{"compound": "Ag8Se6S", "space_group": "Pm-3, no. 200", "method": "r2SCAN+rVV10", "mean Ag Bader volume [Å^3]": 21.6, "mean Se Bader volume [Å^3]": 26.6, "mean S Bader volume [Å^3]": 19.7}
{"compound": "Ca2MnIrO6", "space_group": "C2/m, no. 12", "method": "r2SCAN+U", "mean Ca Bader volume [Å^3]": 11.3, "mean Mn Bader volume [Å^3]": 7.0, "mean Ir Bader volume [Å^3]": 11.5, "mean O Bader volume [Å^3]": 11.7}
{"compound": "Ti3Ta2Al2", "space_group": "R-3m, no. 166", "method": "r2SCAN", "mean Ti Bader volume [Å^3]": 12.2, "mean Ta Bader volume [Å^3]": 22.0, "mean Al Bader volume [Å^3]": 19.2}
{"compound": "AgScSnS3", "space_group": "Pnma", "method": "r2SCAN", "mean Ag Bader volume [Å^3]": 20.8, "mean Sc Bader volume [Å^3]": 10.8, "mean Sn Bader volume [Å^3]": 24.0, "mean S Bader volume [Å^3]": 26.2}
{"compound": "AcAlWO6", "space_group": "P-31c, no. 163", "method": "r2SCAN", "mean Al Bader volume [Å^3]": 3.2, "mean Ac Bader volume [Å^3]": 22.3, "mean W Bader volume [Å^3]": 8.6, "mean O Bader volume [Å^3]": 14.4}
{"compound": "CaPt4P6", "space_group": "C2/c", "method": "r2SCAN", "mean Ca Bader volume [Å^3]": 12.9, "mean Pt Bader volume [Å^3]": 20.6, "mean P Bader volume [Å^3]": 15.4}
{"compound": "GaSn", "space_group": "Pm-3m", "method": "r2SCAN", "mean Ga Bader volume [Å^3]": 20.2, "mean Sn Bader volume [Å^3]": 25.5}
{"compound": "Ni4Zn3In", "space_group": "R-3m", "method": "r2SCAN", "mean Ni Bader volume [Å^3]": 12.5, "mean Zn Bader volume [Å^3]": 11.6, "mean In Bader volume [Å^3]": 15.1}
{"compound": "Cu4Au5Ga", "space_group": "P4/mmm, no. 123", "method": "r2SCAN", "mean Cu Bader volume [Å^3]": 10.9, "mean Au Bader volume [Å^3]": 18.6, "mean Ga Bader volume [Å^3]": 12.6}
{"compound": "Ca2MnPt3", "space_group": "R-3m, no. 166", "method": "r2SCAN", "mean Ca Bader volume [Å^3]": 13.0, "mean Mn Bader volume [Å^3]": 13.2, "mean Pt Bader volume [Å^3]": 24.4}
{"compound": "Y5PdAl4", "space_group": "P4/mmm, no. 123", "method": "r2SCAN", "mean Y Bader volume [Å^3]": 17.2, "mean Pd Bader volume [Å^3]": 28.4, "mean Al Bader volume [Å^3]": 28.9}
{"compound": "BaPd6In4", "space_group": "P-6m2, no. 187", "method": "r2SCAN", "mean Ba Bader volume [Å^3]": 25.3, "mean Pd Bader volume [Å^3]": 20.5, "mean In Bader volume [Å^3]": 18.2}
{"compound": "Ca2Pd5Sn", "space_group": "I4mm, no. 107", "method": "r2SCAN", "mean Ca Bader volume [Å^3]": 11.8, "mean Pd Bader volume [Å^3]": 20.1, "mean Sn Bader volume [Å^3]": 20.4}
{"compound": "antiperovskite Tb3AlC", "method": "r2SCAN", "mean Tb Bader volume [Å^3]": 19.5, "mean Al Bader volume [Å^3]": 41.9, "mean C Bader volume [Å^3]": 17.6}
{"compound": "Rb4CeSc3Te8", "space_group": "R-3m, no. 166", "method": "r2SCAN+rVV10", "mean Rb Bader volume [Å^3]": 29.6, "mean Ce Bader volume [Å^3]": 22.2, "mean Sc Bader volume [Å^3]": 12.3, "mean Te Bader volume [Å^3]": 48.2}
{"compound": "Ag4Mg2F9", "space_group": "C2/c, no. 15", "method": "r2SCAN", "mean Ag Bader volume [Å^3]": 18.2, "mean Mg Bader volume [Å^3]": 4.6, "mean F Bader volume [Å^3]": 14.1}